Computed values

| crystal | system | functional | remark | W 4f7/2 core-electron binding energy (CEBE) from E_F on a scale anchored to one measured line [eV] | W 4f7/2 CLS relative to the substrate component [eV] |
|---|---|---|---|---|---|
| adsorbate-free W(110) | surface W atom (bonded to H and 10 W, and to C of the adsorbate; level with the adsorbate-free surface's top heavy atom) beside reacted SiH(NMe2)3 (split into C6H18N3Si (on W) and H (on W)), 0.88 nm⁻² coverage | RPBE ΔSCF on r2SCAN+rVV10 geometries | its lab check passed, but had no case like this; other products may be lower | 31.33 | -0.06 |